Computed values

When a Si atom (in Cl5Si2; bonded to 3 Cl and Si) of the adsorbed product of the step N-H* + Si2Cl6 → N-Si(SiCl3)Cl2* + HCl (SiCl3 = trichlorosilyl) on β-Si3N4(0001) with 6.0 NH2 and 6.0 NH per nm² (coverage 0.67 per nm²) is calculated with r²SCAN+rVV10 (remark: the product may have lower forms), the smallest bond length d(Si–Cl) is 2.04 Å, the length of the longest silicon–chlorine bond is 2.06 Å, the d_Si-Si is 2.34 Å and the height h above the top non-H atom of the adsorbate-free slab is 3.1 Å.